Calculated properties

According to mBEEF, a neutral B interstitial in Cu₃GeMg₂ (space group R-3m) (24-atom cell, from the pure elements) (remark: doubtful: it includes the strain energy of another functional's geometry) has an energy of formation of 2.89 eV.
At the vdW-DF-cx level, a neutral Cd vacancy (next to 1 S and 3 Se) in CdMgSSe (space group Pm) (32-atom cell, from the pure elements) (remark: doubtful: it includes the strain energy of another functional's geometry) shows an energy of formation of 3.69 eV.
At the PET-OMAD-S+D3(BJ) (machine-learned potential) level, neutral antisite Se on the S sublattice (site 2 of 7) in HfS₇SeSn₃ (space group Cm) (24-atom cell, from the pure elements) shows an energy of formation of 0.42 eV.
According to HSE06, neutral interstitial Ga in GaInN₃Sc (space group Cm) (36-atom cell, from the pure elements) (remark: doubtful: it includes the strain energy of another functional's geometry) has an energy of formation of 4.91 eV.
According to PBEsol, a neutral Co vacancy (site 3 of 3) in Co₃Ni₅ (space group Pmm2) (32-atom cell, Co-rich) has an energy of formation of 1.87 eV.
At the LDA level, a neutral Al vacancy in AlGaIn₂P₄ (space group Pc) (32-atom cell, from the pure elements) (remark: doubtful: it includes the strain energy of another functional's geometry) shows an energy of formation of 3.88 eV.
At the r2SCAN level, a neutral Ga interstitial in NaBaGaF6 (space group P312) (27-atom cell, from the pure elements) shows an energy of formation of 2.52 eV.
At the TM level, neutral antisite Ag on the Rh sublattice in AgRh₂Zn₃ (space group P4/mmm) (24-atom cell, from the pure elements) (remark: doubtful: it includes the strain energy of another functional's geometry) shows an energy of formation of 0.67 eV.
According to HSE06, a neutral Ca vacancy in calcium indate (CaIn₂O₄) (space group Cmcm) (28-atom cell, from the pure elements) (remark: doubtful: it includes the strain energy of another functional's geometry) has an energy of formation of 10.08 eV.
According to PET-OMAD-S (machine-learned potential), neutral antisite Pd on the Zn sublattice in ordered Mg₀.₅Zn₀.₅Pd (space group I4/mmm) (32-atom cell, from the pure elements) has an energy of formation of 0.46 eV.
At the SevenNet-0 (machine-learned potential) level, a neutral C vacancy in Ti3TaC (space group C2/m) (30-atom cell, from the pure elements) shows an energy of formation of 2.06 eV.
At the WC level, neutral interstitial O in Ba₃O₉PbTi₂ (space group Amm2) (30-atom cell, from the pure elements) (remark: doubtful: it includes the strain energy of another functional's geometry) shows an energy of formation of 2.44 eV.
According to optPBE-vdW, neutral antisite N on the C sublattice in CHfN₃Zr₃ (space group Pm-3m) (32-atom cell, from the pure elements) has an energy of formation of -1.62 eV.
At the N12 level, neutral antisite Zn on the Ga sublattice (10-fold site) in Ga₃Zn₇ (space group P-1) (30-atom cell, Ga-rich) (remark: doubtful: it includes the strain energy of another functional's geometry) shows an energy of formation of 0.11 eV.
According to PET-OMat-S (machine-learned potential), a neutral Fe vacancy (next to 8 Co) in Co₄Fe₅Ni (space group P4/m) (30-atom cell, from the pure elements) has an energy of formation of 1.71 eV.
At the HSE06 level, a neutral Mn-on-Pd antisite in MnPdCu4 (space group F-43m) (24-atom cell, from the pure elements) (remark: doubtful: it includes the strain energy of another functional's geometry) shows an energy of formation of 0.91 eV.
According to r2SCAN, a neutral O vacancy (next to 1 V) in HfO₁₀V₂W (space group P4) (28-atom cell, from the pure elements) has an energy of formation of 3.62 eV.
At the WC level, a neutral N vacancy (site 1 of 4) in AlAs₂In₅N₄ (space group P3m1) (36-atom cell, from the pure elements) (remark: doubtful: it includes the strain energy of another functional's geometry) shows an energy of formation of 0.80 eV.
According to HSE06, a neutral Ru vacancy (next to 2 Ge, 2 Mo, 4 Ru and 6 Si) in Ge₂Mo₂Ru₃Si₃ (space group P2/m) (30-atom cell, from the pure elements) (remark: doubtful: it includes the strain energy of another functional's geometry) has an energy of formation of 1.97 eV.
At the SevenNet-0 (machine-learned potential) level, a neutral Au vacancy in Au₂BaCaMg (space group I-4m2) (25-atom cell, from the pure elements) shows an energy of formation of 1.53 eV.
At the MACE-MPA-0 (machine-learned potential) level, a neutral Ga vacancy in BaGa₂Pt₂ (space group I4/mmm) (25-atom cell, from the pure elements) shows an energy of formation of 1.34 eV.
At the HSE06 level, a neutral Au-on-As antisite (site 1 of 2) in Sr8AuAs5 (space group I-4) (28-atom cell, from the pure elements) (remark: doubtful: it includes the strain energy of another functional's geometry) shows an energy of formation of 2.38 eV.
At the SCAN+rVV10 level, a neutral Rh vacancy (site 1 of 3) in AgAs₃La₂Rh₄ (space group P-4m2) (30-atom cell, from the pure elements) (remark: doubtful: it includes the strain energy of another functional's geometry) shows an energy of formation of 1.60 eV.
At the PET-MAD-S 1.6 (machine-learned potential) level, neutral antisite Nb on the Ge sublattice in Ge₃Nb₂Ti₃ (space group P6₃/mcm) (32-atom cell, from the pure elements) shows an energy of formation of 3.03 eV.